Calculated properties

rutile HfO2, (001)-plane biaxial strain: +1.5% | PBE | lattice constant a: 4.949 Å | lattice constant c: 3.212 Å | density: 8.886 g/cm³ | mean distance to the nearest neighbour: 2.106 Å | shortest distance from O to its first shell of neighbours: 2.106 Å | longest distance from O to its first shell of neighbours: 2.136 Å; vs measured: unstrained HfO2 (phase not stated): density = 10.108 g/cm³ (X-ray diffraction)